Computed values

We ran RPBE//r²SCAN+rVV10 on a neutral Ga atom on In's site in bare (111)B face of InAs reconstructed with 2×2 periodicity (in-plane supercell area 1.92 nm²) (remark: r2SCAN+rVV10 missed its lab check) and found that its subsurface segregation energy from layer 6 to layer 2, negative if favored is -0.15 eV and its segregation energy to the 4th atomic layer from the 6th (negative = energetically favored) is 0.06 eV.